When Rh incorporated on the Ga sublattice in rhombohedral InGaZnO₄ (R3m) (sublattice concentration 1/4) is calculated with DFT (LDA), the calculated energy gap between occupied and unoccupied states is 0.019 eV.